First-principles data

DFT (r2SCAN) gives NdCu2Al5 (Immm) a calculated density of 4.92 g cm⁻³, a signed distance to the hull of all other phases (positive above) of 0 meV/atom and a density of states at the Fermi energy of 0.26 per eV per atom.
DFT (r2SCAN) gives LiCu3 (No. 139) a calculated density of 7.10 g cm⁻³, a signed distance to the hull of all other phases (positive above) of 25 meV/atom, an E_coh per atom of 3.32 eV per atom and a density of states at the Fermi energy of 0.29 per eV per atom.
DFT (r2SCAN) predicts that ZrSi2O6 (C2/c) has a calculated density of 3.50 g cm⁻³, a signed distance to the hull of all other phases (positive above) of 58 meV/atom and an E_coh per atom of 6.79 eV per atom.
DFT (r2SCAN) predicts that L12 Cu3Au (No. 221) has a calculated density of 12.36 g cm⁻³, a signed distance to the hull of all other phases (positive above) of -10 meV/atom, an E_coh per atom of 3.82 eV per atom and a density of states at the Fermi energy of 0.26 per eV per atom.
DFT (r2SCAN) gives TiFe6Ge6 (No. 191) a calculated density of 7.70 g cm⁻³, a signed distance to the hull of all other phases (positive above) of 7 meV/atom, an E_coh per atom of 4.45 eV per atom and a density of states at the Fermi energy of 0.16 per eV per atom.
DFT (r2SCAN) gives Bi2Ti2O7 (Fd-3m) a calculated density of 7.56 g cm⁻³, a signed distance to the hull of all other phases (positive above) of 56 meV/atom and an E_coh per atom of 5.45 eV per atom.
r2SCAN+rVV10 predicts that In5P3S3 (Pmm2) has a calculated density of 4.39 g cm⁻³, a signed distance to the hull of all other phases (positive above) of 42 meV/atom and an E_coh per atom of 3.51 eV per atom.
DFT (r2SCAN) predicts that Ti5VC3 (C2/m) has a calculated density of 4.72 g cm⁻³, a signed distance to the hull of all other phases (positive above) of 55 meV/atom, an E_coh per atom of 6.36 eV per atom and a density of states at the Fermi energy of 0.57 per eV per atom.
DFT (r2SCAN) gives Ti5Zn2C3 (R-3m) a calculated density of 5.18 g cm⁻³, a signed distance to the hull of all other phases (positive above) of 44 meV/atom, an E_coh per atom of 5.63 eV per atom and a density of states at the Fermi energy of 0.39 per eV per atom.
When NbSi2 (P6222) is measured, the density is 5.69 g/cm³. DFT (r2SCAN) gives C40 niobium disilicide (No. 180) a calculated density of 5.67 g cm⁻³, an E_coh per atom of 5.79 eV per atom and a density of states at the Fermi energy of 0.34 per eV per atom.
DFT (r2SCAN) predicts that Fe5SiB2 (No. 140) has a calculated density of 6.92 g cm⁻³, a signed distance to the hull of all other phases (positive above) of -3 meV/atom, an E_coh per atom of 5.31 eV per atom and a density of states at the Fermi energy of 0.52 per eV per atom.
DFT (r2SCAN) gives YRh6Si4 (No. 187) a calculated density of 8.60 g cm⁻³, a signed distance to the hull of all other phases (positive above) of -35 meV/atom, an E_coh per atom of 6.09 eV per atom and a density of states at the Fermi energy of 0.33 per eV per atom.
In the lab, AlAsO4 (P3121) shows a density of 3.32 g/cm³ (alarsite). r2SCAN+rVV10 predicts that AlAsO4 (P3121) has a calculated density of 3.45 g cm⁻³, a signed distance to the hull of all other phases (positive above) of 35 meV/atom and an E_coh per atom of 5.24 eV per atom.
DFT (r2SCAN) predicts that HfZr (No. 187) has a calculated density of 9.77 g cm⁻³, a signed distance to the hull of all other phases (positive above) of 31 meV/atom, an E_coh per atom of 6.02 eV per atom and a density of states at the Fermi energy of 0.68 per eV per atom.
DFT (r2SCAN) gives Ba2CuScO4 (P4/mmm) a calculated density of 5.47 g cm⁻³, a signed distance to the hull of all other phases (positive above) of -41 meV/atom and an E_coh per atom of 5.72 eV per atom.
DFT (r2SCAN) gives TiCrC2 (No. 194) a calculated density of 5.65 g cm⁻³, a signed distance to the hull of all other phases (positive above) of 60 meV/atom, an E_coh per atom of 6.28 eV per atom and a density of states at the Fermi energy of 0.08 per eV per atom.
DFT (r2SCAN) predicts that Hf5Sb4 (I4/m) has a calculated density of 9.97 g cm⁻³, a signed distance to the hull of all other phases (positive above) of 99 meV/atom, an E_coh per atom of 5.16 eV per atom and a density of states at the Fermi energy of 0.88 per eV per atom.
DFT (r2SCAN) gives InGaN2 (No. 122) a calculated density of 6.62 g cm⁻³, a signed distance to the hull of all other phases (positive above) of 33 meV/atom and an E_coh per atom of 4.05 eV per atom.
DFT (r2SCAN) predicts that SrS3 (strontium trisulfide) (No. 113) has a calculated density of 3.38 g cm⁻³, a signed distance to the hull of all other phases (positive above) of 40 meV/atom and an E_coh per atom of 3.86 eV per atom.
DFT (r2SCAN) gives TbCr2Si2C (No. 123) a calculated density of 6.58 g cm⁻³, a signed distance to the hull of all other phases (positive above) of -14 meV/atom and a density of states at the Fermi energy of 0.43 per eV per atom.
As measured, GaO(OH) (phase not stated) has a density of 5.23 g/cm³ (orthorhombic). DFT (r2SCAN) predicts that beta-gallium oxyhydroxide (No. 31) has a calculated density of 5.41 g cm⁻³, a signed distance to the hull of all other phases (positive above) of 14 meV/atom and an E_coh per atom of 4.42 eV per atom.
Measurements on GaP (F-43m) find a density of 4130 kg/m³ (cubic -43m) and a cohesive energy of 168.8 kcal/mol (sphalerite, heat of atomization from formation and evaporation heats). r2SCAN+rVV10 predicts that zinc-blende gallium phosphide (No. 216) has a calculated density of 4.16 g cm⁻³, a signed distance to the hull of all other phases (positive above) of -438 meV/atom and an E_coh per atom of 3.80 eV per atom.
DFT (r2SCAN) gives Er2MgGa2 (No. 127) a calculated density of 7.37 g cm⁻³, a signed distance to the hull of all other phases (positive above) of 11 meV/atom and a density of states at the Fermi energy of 0.56 per eV per atom.
DFT (r2SCAN) gives ScPt2Si (No. 63) a calculated density of 12.11 g cm⁻³, a signed distance to the hull of all other phases (positive above) of -4 meV/atom, an E_coh per atom of 6.23 eV per atom and a density of states at the Fermi energy of 0.25 per eV per atom.